Crystal & Symmetry & Method & Formation energy [eV per atom] \\
\hline
monoclinic Pd3IrGe4 & No. 12 & MACE-MPA-0 (machine-learned potential) & -0.34 \\